Calculated properties

ωB97M-V//ωB97X-D3(BJ) run on reaction CH3CCl3(g) + e⁻ → CCl3(g) + CH3⁻(g), parent molecule: 1,1,1-trichloroethane (remark: not checked against measurements) finished: thermochemical threshold energy at 0 K = 3.62 eV
PBE0-D3(BJ)//ωB97X-D3(BJ) run on the gas-phase ion-pair formation e⁻ + WCl3Br2 → WCl2Br2⁺ + Cl⁻ + e⁻ (remark: not checked against measurements) finished: thermochemical threshold energy at 0 K = 7.13 eV
ωB97M-V//ωB97X-D3(BJ) run on gas-phase dissociative electron attachment e⁻ + InCl2(dmp) → InCl2 + dmp⁻, dmp: 3-dimethylaminopropyl (remark: not checked against measurements) finished: thermochemical threshold energy at 0 K = 3.55 eV
ωB97M-V//ωB97X-D3(BJ) run on gas-phase dissociative electron attachment e⁻ + InMe(NMe3) → In(NMe3) + CH3⁻ (remark: not checked against measurements) finished: thermochemical threshold energy at 0 K = 2.30 eV
CCSD(T)//ωB97X-D3(BJ) run on gas-phase ion-pair formation e⁻ + CF2=CFCH=CH2 → CF2CFCHCH⁺ (rearranged) + H⁻ + e⁻, parent molecule: 1,1,2-trifluoro-1,3-butadiene (remark: not checked against measurements) finished: thermochemical threshold energy at 0 K = 11.39 eV
CCSD(T)//ωB97X-D3(BJ) run on gas-phase EI fragmentation OsS3 + e⁻ → [OsS2]⁺ + S + 2e⁻ (remark: not checked against measurements; some of this molecule's thresholds have a large triples correction; spin-contaminated) finished: thermochemical threshold energy at 0 K = 13.46 eV
CCSD(T)//ωB97X-D3(BJ) run on gas-phase ion-pair formation e⁻ + PMe2(iPr) → PMe(iPr)⁺ + CH3⁻ + e⁻ (remark: not checked against measurements) finished: thermochemical threshold energy at 0 K = 10.50 eV
PBE0-D3(BJ)//ωB97X-D3(BJ) run on gas-phase dissociative electron attachment e⁻ + GeMe2 → GeMe⁻ + CH3 (remark: not checked against measurements; a structure keeps a stray imaginary mode) finished: thermochemical threshold energy at 0 K = 1.82 eV